DFT results

Task: estimate the PBEsol result for a neutral Y monovacancy (VY) in BaYCo$_4$P$_4$ (space group P4/mmm, tetragonal) (supercell of 40 atoms).
Answer: electronic density of states near the Fermi level (within about 0.4 eV) 0.737 states/eV per atom, spin polarisation in the vicinity of the Fermi level 6.26 %, total magnetic moment per cell 2.382 μ_B and maximum atom-resolved spin moment 0.160 μ_B

Q: What does r²SCAN give for Ag$_3$F$_8$ (space group P2$_1$/c, monoclinic)?
A: The electronic density of states near the Fermi level (within about 0.4 eV) is 0.274 states/eV per atom.

Q: What does r²SCAN give for Ca substituting for Y (next to 1 Ni and 6 Pt) in Y3Pt2Ni (space group P21/m) (1 in 12)?
A: The electronic density of states near the Fermi level (within about 0.4 eV) is 0.601 states/eV per atom.

Q: What does r²SCAN-L give for a Ti substitutional on vanadium (Ti$_{\mathrm{V}}$) in V$_2$MoMn (space group Fm-3m, cubic) (with 25% titanium)?
A: The electronic density of states near the Fermi level (within about 0.4 eV) is 0.860 states/eV per atom.

Q: What does TM give for CaMg4Ge3 (space group P4/mmm)?
A: The electronic density of states near the Fermi level (within about 0.4 eV) is 0.211 states/eV per atom.

Task: estimate the r²SCAN-L result for a Co substitutional on Ru (CoRu) (site 4 of 5) in Ru$_4$Ir (space group P-6m2, hexagonal) (with 4.17% cobalt).
Answer: electronic density of states near the Fermi level (within about 0.4 eV) 0.896 states/eV per atom

Q: What does PBEsol give for Pd$_7$InBi$_2$Te$_2$ (space group I4/mmm, tetragonal)?
A: The electronic density of states near the Fermi level (within about 0.4 eV) is 0.406 states/eV per atom.

Task: estimate the LDA result for a S substitutional on N (SN) in Hf$_4$InGaN$_2$ (space group P-6m2, hexagonal) (1/8 substitution).
Answer: electronic density of states near the Fermi level (within about 0.4 eV) 0.350 states/eV per atom

Q: What does HSE06 give for a neutral Pd vacancy (site 5 of 5) in Y3Pd12Bi (space group P4/mmm) (32-atom cell)?
A: The electronic density of states near the Fermi level (within about 0.4 eV) is 0.245 states/eV per atom.

Task: estimate the r²SCAN result for Y$_3$Cu$_4$Si$_2$ (space group C2/m, monoclinic).
Answer: electronic density of states near the Fermi level (within about 0.4 eV) 0.431 states/eV per atom

Task: estimate the HSE06 result for Ru2PdNiSiGe3 (space group Cm).
Answer: electronic density of states near the Fermi level (within about 0.4 eV) 0.204 states/eV per atom and ΔE$_{mix}$ vs. Pm Ru$_2$PdNiGe$_4$ and Pm Ru$_2$PdNiSi$_4$ 6.702 meV/atom

Q: What does r²SCAN give for a Na substitutional on Ba (NaBa) (12-fold site) in Ba$_3$Ti$_4$O$_9$ (space group R-3m, rhombohedral) (1/6 substitution)?
A: The electronic density of states near the Fermi level (within about 0.4 eV) is 0.279 states/eV per atom, the spin polarisation in the vicinity of the Fermi level is 74.04 %, the total magnetic moment per cell is 6.99 μ_B and the maximum atom-resolved spin moment is 0.663 μ_B.

Task: estimate the r²SCAN+D3(BJ)+SOC result for a neutral S vacancy (site 6 of 10) in NbW4S10 (space group Cm) (30-atom cell).
Answer: electronic density of states near the Fermi level (within about 0.4 eV) 0.241 states/eV per atom

Task: estimate the SCAN result for a neutral N monovacancy (v$_{\mathrm{N}}$) (next to 3 Hf, 1 N and 3 V) in HfNb$_2$VN$_4$ (space group P3m1, trigonal) (supercell of 32 atoms).
Answer: electronic density of states near the Fermi level (within about 0.4 eV) 0.365 states/eV per atom

Task: estimate the PBEsol result for Pb substituting for Mg in Sr2MgAg (space group Fm-3m) (1 in 8).
Answer: electronic density of states near the Fermi level (within about 0.4 eV) 0.752 states/eV per atom

Task: estimate the PBEsol result for Y$_4$P$_3$Sb (space group Cmmm, orthorhombic).
Answer: electronic density of states near the Fermi level (within about 0.4 eV) 0.153 states/eV per atom

Q: What does PBEsol give for Pb substituting for Sn (next to 3 Ni and 3 Pd) in PdAuNiSn2 (space group P3m1) (1 in 12)?
A: The electronic density of states near the Fermi level (within about 0.4 eV) is 0.383 states/eV per atom.

Q: What does GFN1-xTB (tight binding) give for a Ru substitutional on Nb (RuNb) (site 2 of 2) in NbSe$_2$ (niobium(IV) selenide) (space group P6$_3$/mmc, hexagonal) (1/16 substitution) (remark: doubtful: it relaxed to a cell whose proportions differ from the given one's by over 8%)?
A: The electronic density of states near the Fermi level (within about 0.4 eV) is 0.912 states/eV per atom.

Q: What does PBEsol give for Mg$_3$La$_4$Co$_2$ (space group P2/m, monoclinic)?
A: The electronic density of states near the Fermi level (within about 0.4 eV) is 0.960 states/eV per atom.

Task: estimate the HSEsol result for a Cr substitutional on Mo (CrMo) in Mo$_4$MnB$_2$Si (space group Fmmm, orthorhombic) (1/16 substitution) (remark: not the ground state).
Answer: electronic density of states near the Fermi level (within about 0.4 eV) 0.370 states/eV per atom, spin polarisation in the vicinity of the Fermi level 26.59 %, total magnetic moment per cell 14.18 μ_B and maximum atom-resolved spin moment 3.252 μ_B

Task: estimate the rVV10 result for a Sn substitutional on Mn (SnMn) in Ge$_2$MnTe$_4$ (space group R-3m, rhombohedral) (1/4 substitution).
Answer: electronic density of states near the Fermi level (within about 0.4 eV) 0.399 states/eV per atom, spin polarisation in the vicinity of the Fermi level 13.65 %, total magnetic moment per cell 8.53 μ_B and maximum atom-resolved spin moment 3.249 μ_B

Task: estimate the PBEsol result for a Zr substitutional on Eu (ZrEu) in EuIrAl$_4$Si$_2$ (space group P4/mmm, tetragonal) (1/4 substitution).
Answer: electronic density of states near the Fermi level (within about 0.4 eV) 0.491 states/eV per atom, spin polarisation in the vicinity of the Fermi level 42.20 %, total magnetic moment per cell 20.6 μ_B and maximum atom-resolved spin moment 6.758 μ_B

Task: estimate the LDA result for Nb substituting for Zr in ZrNi4P2 (space group P42/mnm) (1 in 4) (remark: doubtful: the average over energy may be far from the value at the Fermi level itself, and can even change the other way).
Answer: electronic density of states near the Fermi level (within about 0.4 eV) 0.708 states/eV per atom

Task: estimate the r²SCAN result for a neutral Na monovacancy (VNa) (site 1 of 3) in Na$_3$HgF$_6$ (space group R3, rhombohedral) (supercell of 30 atoms) (remark: doubtful: the average over energy may be far from the value at the Fermi level itself, and can even change the other way).
Answer: electronic density of states near the Fermi level (within about 0.4 eV) 0.567 states/eV per atom